Simulation summary

With PBE+D3(BJ), we obtain for Mo2VReS8 (Pmm2) a formation energy of -0.87 eV per atom. With r²SCAN, we obtain for K2AgAlCl6 (Fm-3m) a formation energy of -1.75 eV per atom. Calculations on InGaAl2P4 (P-42m) with PBEsol yield a formation energy of -0.43 eV per atom. With PET-OMAD-S (machine-learned potential), we obtain for WVSi2 (Pmm2) a formation energy of -0.25 eV per atom. With PBEsol, we obtain for Cs2AuBiI6 (P4/mmm) a formation energy of -0.96 eV per atom. Calculations on TaWMo2 (Fm-3m) with PBE yield a formation energy of -0.14 eV per atom. Calculations on NaNbSeS (P-6m2) with MS2 (remark: doubtful: it includes the strain energy of another functional's geometry) yield a formation energy of -1.21 eV per atom. Calculations on a freestanding sheet of Ti2Te3S with PBEsol yield a formation energy of -0.74 eV per atom. Calculations on ReSnS2Se2 (P3m1) with rev-vdW-DF2 yield a formation energy of -0.21 eV per atom. With rev-vdW-DF2, we obtain for Ga3B3N5As (P3m1) a formation energy of 0.24 eV per atom. Calculations on NaTlIn2C2 (P-6m2) with PBE yield a formation energy of 0.81 eV per atom. With r²SCAN, we obtain for WMo3N4 (P3m1) (P3m1 ordered phase, 12% dissimilar pairs) a formation energy of -0.45 eV per atom. Calculations on GaAlP2 (P3m1) with r²SCAN (remark: doubtful: it includes the strain energy of another functional's geometry) yield a formation energy of -0.62 eV per atom. Calculations on SiGe (I-4m2) with PBEsol yield a formation energy of 0.22 eV per atom. Calculations on HfPtS2Se2 (P3m1) with rev-vdW-DF2 yield a formation energy of -0.97 eV per atom. With LDA, we obtain for NiFe (Pm-3m) (remark: doubtful: it includes the strain energy of another functional's geometry) a formation energy of 0.19 eV per atom. With AM05, we obtain for In2PAs (Cm) a formation energy of -0.22 eV per atom. Calculations on TaNbW2As8 (Cm) with r²SCAN yield a formation energy of -0.32 eV per atom. With PBE, we obtain for TaMo2CrN4 (P-6m2) (remark: doubtful: it includes the strain energy of another functional's geometry) a formation energy of -0.54 eV per atom. With PBEsol, we obtain for Cd2SeTe (P3m1) a formation energy of -0.36 eV per atom. With rVV10, we obtain for In2NP (P-6m2) a formation energy of 0.59 eV per atom. With MACE-MPA-0 (machine-learned potential), we obtain for LuPtSn2 (P4/mmm) a formation energy of -0.58 eV per atom. As measured, Na2S (Fm-3m) has a formation enthalpy of -1.29 eV/atom (cubic, 298 K). Calculations on antifluorite Na2S (Fm-3m) with r²SCAN yield a formation energy of -1.29 eV per atom. Calculations on Sr3Mn6Si2 (I-42m) with PBE yield a formation energy of 0.15 eV per atom.